Formula; Symmetry; Functional; Result
InCrCl6; C2; r2SCAN+U+rVV10 shifted to the HSE06 gap; "refractive index at long wavelengths 1.89; electronic permittivity 3.57; refractive index at 589 nm 1.94; birefringence at long wavelengths 0.046; birefringence at 589 nm 0.053; Abbe number 26"
LaNiCuGa; R3m; r2SCAN; states at the Fermi level 0.66 per eV per atom